Simulation summary

1. HfMnAu4 (C2/m), +4.5% shear strain between [010] and [100]: r2SCAN+rVV10 density of states within about 0.2 eV of the Fermi energy 0.317 states/eV per atom, near-E$_{F}$ spin polarization 21.49 %, largest single-site spin moment (m$_{max}$) 4.321 Bohr magnetons, strain energy per atom 8.426 meV/atom, τ 3.408 GPa
2. ruthenium aluminide (P2$_{1}$3, No. 198), keeping the PtAl lattice: r2SCAN meta-GGA density of states within about 0.2 eV of the Fermi energy 0.775 states/eV per atom
3. Mo$_{2}$CrMn$_{3}$ (R$\bar{3}$m, No. 166), biaxially strained by +1% in the (0001) plane: r2SCAN+rVV10 density of states within about 0.2 eV of the Fermi energy 1.346 states/eV per atom, strain energy per atom 3.382 meV/atom, mean in-plane stress (negative in compression) 4.370 GPa
4. Zn3In (I4/mmm), on the lattice of Pd3In: r2SCAN meta-GGA density of states within about 0.2 eV of the Fermi energy 0.271 states/eV per atom